DFT results

We ran CHGNet 0.3.0 (machine-learned potential) on a (101) slab of KFe2As2 (I4/mmm) (3.6 Å thick film) and found that its surface energy per unit area is 0.66 J/m^2.
When a (11-20) slab of TaW2C3 (P-6m2) (4.4 Å thick film) is calculated with PET-OMat-S (machine-learned potential), the surface energy per unit area is 3.31 J/m^2.
When the (11-20) surface of Ga2NAs (R3m) (5.4 Å film) is calculated with PBE+D3(BJ) (remark: doubtful: it includes the strain energy of another functional's geometry), the surface energy per unit area is 0.65 J/m^2.
When a (001) slab of In (indium) (Fm-3m) (21.1 Å thick film) is calculated with DFT-PBE (remark: doubtful: it includes the strain energy of another functional's geometry), the surface energy per unit area is 0.31 J/m^2. In the lab, In (I4/mmm) shows a mean surface energy of 0.674 J/m² (high temperature, near melting point).
When a (11-20) slab of ordered Mg0.5Cd0.5S0.5Se0.5 (P3m1) (10.4 Å thick film) is calculated with DFT-r2SCAN, the surface energy per unit area is 0.43 J/m^2.
When a (110) slab of orthorhombic tridymite (silica) (C2221) (4.4 Å thick film) is calculated with BKS (force field), the surface energy per unit area is 1.39 J/m^2. Measurements on SiO2 (phase not stated) find a mean surface energy of 0.287 J/m².
We ran DFT-r2SCAN on a (001) slab of pyrite-type gold diantimonide (13.3 Å thick film) (remark: doubtful: it includes the strain energy of another functional's geometry) and found that its surface energy per unit area is 0.39 J/m^2.
We ran DFT-PBEsol on a (100) slab of Cd3SSe2 (I-4m2) (4.3 Å thick film) (remark: doubtful: it includes the strain energy of another functional's geometry) and found that its surface energy per unit area is 0.30 J/m^2.
We ran SevenNet-0 (machine-learned potential) on a (001) slab of karrooite (magnesium dititanate) (Cmcm) (5.1 Å thick film) and found that its surface energy per unit area is 1.06 J/m^2.
We ran TPSS on a (110) slab of rock-salt rubidium hydride (Fm-3m) (16.8 Å thick film) (remark: doubtful: it includes the strain energy of another functional's geometry) and found that its surface energy per unit area is 0.24 J/m^2.
When a (100) slab of ordered InP0.5As0.5 (Pmn21) (6.4 Å thick film) is calculated with WC (remark: doubtful: it includes the strain energy of another functional's geometry), the surface energy per unit area is 0.63 J/m^2.
We ran DFT-PBE on a (010) slab of Ta2O5 (tantalum pentoxide) (Pmmn) (19.7 Å thick film) and found that its surface energy per unit area is 0.63 J/m^2.
When the (10-10) surface of InGaN2 (R-3m) (4.6 Å film) is calculated with DFT-r2SCAN (remark: doubtful: it includes the strain energy of another functional's geometry), the surface energy per unit area is 1.63 J/m^2.
When a (010) slab of cotunnite-type calcium hydride (Pnma) (8.9 Å thick film) is calculated with DFT-r2SCAN, the surface energy per unit area is 0.73 J/m^2.
When a (001) slab of face-centered cubic titanium (8.1 Å thick film) is calculated with MEAM (force field), the surface energy per unit area is 2.48 J/m^2. As measured, Ti (phase not stated) has a mean surface energy of 1.69 J/m² (solid-vapor, at the melting point).
We ran DFT-PBE on a (001) slab of MnP-type nickel monosilicide (13.8 Å thick film) (remark: doubtful: it includes the strain energy of another functional's geometry) and found that its surface energy per unit area is 1.95 J/m^2.
We ran MACE-MPA-0 (machine-learned potential) on the (010) surface of ScNb2VB4 (Amm2) (5.0 Å film) and found that its surface energy per unit area is 2.81 J/m^2.
When the (100) surface of LiBiSeTe (Pmn21) (8.9 Å film) is calculated with DFT (LDA) (remark: doubtful: it includes the strain energy of another functional's geometry), the surface energy per unit area is 0.35 J/m^2.
When a (11-20) slab of CuZnSTe (R3m) (3.8 Å thick film) is calculated with DFT-PBEsol, the surface energy per unit area is 0.43 J/m^2.
When a (11-20) slab of ordered Mg0.5Cd0.25Zn0.25O (P3m1) (6.6 Å thick film) is calculated with SevenNet-l3i5 (machine-learned potential), the surface energy per unit area is 0.93 J/m^2.
When a (101) slab of epsilon-titanium hydride (I4/mmm) (5.0 Å thick film) is calculated with PET-OMAD-S (machine-learned potential), the surface energy per unit area is 1.40 J/m^2.
We ran PET-OMAD-S (machine-learned potential) on the (010) surface of CoNiGe2 (Pmc21) (17.6 Å film) and found that its surface energy per unit area is 2.12 J/m^2.
We ran rev-vdW-DF2 on a (100) slab of Nb2Mo3 (C2/m) (13.0 Å thick film) and found that its surface energy per unit area is 3.20 J/m^2.
When a (11-20) slab of ordered In0.5Ga0.5Sb (P3m1) (4.5 Å thick film) is calculated with SCAN (remark: doubtful: it includes the strain energy of another functional's geometry), the surface energy per unit area is 0.37 J/m^2.